crystal & symmetry & system & theory & result \\
\hline
monoclinic LiFeI4 & P2/m & - & PBEsol+SOC & density of states within about 0.2 eV of the Fermi energy 0.916 states/eV per atom; maximum local spin moment 3.503 μ_B; largest single-atom μ_orb (magnitude) 0.182 μ_B \\
tetragonal Ti3HfCN3 & P4/mmm & - & MS2 & density of states within about 0.2 eV of the Fermi energy 0.370 states/eV per atom \\
tetragonal Ca2Au4AgSn3 & P-4m2 & - & HSE06 & density of states within about 0.2 eV of the Fermi energy 0.351 states/eV per atom \\
trigonal PdAs2O6 & P-31m & +0.5% biaxial strain in the (10-10) plane & optB88-vdW & density of states within about 0.2 eV of the Fermi energy 0.443 states/eV per atom \\
cubic GdVO3 & Pm-3m & on the lattice of PrVO3 & PBEsol+U+SOC & density of states within about 0.2 eV of the Fermi energy 0.536 states/eV per atom; largest single-atom μ_orb (magnitude) 0.009 μ_B \\
epsilon-Ti2N & - & +1.5% shear strain between [110] and [001] & HSE06 & density of states within about 0.2 eV of the Fermi energy 0.356 states/eV per atom; E_strain 1.437 meV atom⁻¹; shearing stress (τ) 2.527 GPa \\
YScAu2Cd2 & P4/mmm & +3% biaxial strain in the (110) plane, other dimensions held & SCAN & density of states within about 0.2 eV of the Fermi energy 0.464 states/eV per atom \\
rhombohedral In3BP4 & R3m & - & PBEsol & density of states within about 0.2 eV of the Fermi energy 0.035 states/eV per atom \\
SnV2Te3Se3 & P3m1 & - & LDA & density of states within about 0.2 eV of the Fermi energy 0.757 states/eV per atom; near-E_F spin polarization 48.24 %; maximum local spin moment 1.115 μ_B \\
orthorhombic Pd5ZnAl2 & Cmmm & - & r2SCAN+rVV10 & density of states within about 0.2 eV of the Fermi energy 0.189 states/eV per atom \\
6R-TaSe2 & - & +1% biaxial strain in the (0001) plane & r2SCAN+rVV10 & density of states within about 0.2 eV of the Fermi energy 0.613 states/eV per atom; E_strain 2.738 meV atom⁻¹; half-trace of the in-plane stress tensor (compression negative) 1.933 GPa \\
rhombohedral Mg3Pt2In2 & R-3m & on the lattice of Mg3Ni2In2 & HSE06 & density of states within about 0.2 eV of the Fermi energy 0.230 states/eV per atom; Hill-averaged shear modulus G_H 38.42 GPa; polycrystalline Young's modulus (Hill) 105.1 GPa; elastic constant C11 237.0 GPa; elastic constant C12 171.2 GPa; elastic constant C13 63.57 GPa \\
trigonal TiMo2S2Se4 & P3m1 & -3% uniaxial strain along [1-100] & rev-vdW-DF2 & density of states within about 0.2 eV of the Fermi energy 0.253 states/eV per atom; E_strain 9.156 meV atom⁻¹; stress along the uniaxial loading direction (positive for tension) -4.756 GPa \\
cubic CaLaAuCd & F-43m & - & PBEsol & density of states within about 0.2 eV of the Fermi energy 0.707 states/eV per atom; mean Fermi speed 4.246 10⁵ m/s; Hill-averaged shear modulus G_H 21.34 GPa; polycrystalline Young's modulus (Hill) 56.93 GPa; elastic constant C11 79.08 GPa; elastic constant C12 46.19 GPa \\
monoclinic TiMnSe4 & C2/m & - & LDA & density of states within about 0.2 eV of the Fermi energy 0.480 states/eV per atom; near-E_F spin polarization -16.24 %; maximum local spin moment 2.705 μ_B \\
LaPtInO6 & P312 & on the lattice of LaPtAlO6 & PBEsol & density of states within about 0.2 eV of the Fermi energy 0.817 states/eV per atom \\